Simulation summary

| crystal | symmetry | theory | static refractive index n(0) | optical dielectric constant | index of refraction n for 589 nm light | long-wavelength birefringence | double refraction for 589 nm light | direct absorption onset at α = 1 μm⁻¹ [eV] |
|---|---|---|---|---|---|---|---|---|
| Br<sub>2</sub>Tl | Pnna, orthorhombic | r2SCAN+rVV10 shifted to the HSE06 gap | 2.12 | 4.51 | 2.29 | 0.013 | 0.017 | 2.67 |